DFT results

Calculations on an O atom (bonded to 2 In and 1 Ga; to 3 In and 1 Ga without the defect; 3.25 Å from the defect) at interstitial H (charge +1; as a hydroxyl; nearest metals In at 2.6 Å, In at 2.7 Å, Ga at 3.0 Å, Ga at 3.0 Å and Zn at 3.4 Å) in InGaZnO4 in the amorphous phase with LAK on r²SCAN geometries (remark: such values missed their lab check; a learned potential made the glass) yield a ¹⁷O QCC (C_Q) of 4.33 MHz.